BiTaLi2O6 (space group R3) (ε_biax = +1.5% in the (0001) plane, all other strains zero) was studied in BLYP, where its calculated band gap equals 1.6 eV. Na2YBiTe4 (space group P2/m) was studied in GW (G0W0@r²SCAN), where its calculated band gap equals 2.1 eV. Mg3Zn2O5 (space group I4/mmm) was studied in HSE06, where its calculated band gap equals 4.0 eV. GaAlPSb (space group P2221) was studied in DD-r²SCANH, where its calculated band gap equals 1.2 eV. AlGaScN3 (space group P3m1) (+0.5% strain applied along the [1-100] axis) was studied in HSE06, where its calculated band gap equals 2.5 eV. Within r²SCAN-L, GaCuAg4As (space group P4/mmm) is found to have a calculated band gap of 0.0 eV. Within HSE06, In2Ir2YMg (space group P-3m1) is found to have a calculated band gap of 0.0 eV. Within HSEsol+SOC, Nb4V (space group R-3m) is found to have a calculated band gap of 0.0 eV. Pd2TiO6 (space group P-31m) (using the ZrPd2O6 cell parameters) was studied in r²SCAN+rVV10, where its calculated band gap equals 1.0 eV. Within HSE06, SnThLi2Se4 (space group P2/m) (under biaxial strain of -2% in the (001) plane) is found to have a calculated band gap of 1.1 eV. Au2Hf (space group I4/mmm) (using the TiAu2 cell parameters) was studied in HSE06, where its calculated band gap equals 0.0 eV. Cu2RuW (space group Ama2) was studied in r²SCAN+D3(BJ)-ATM, where its calculated band gap equals 0.0 eV.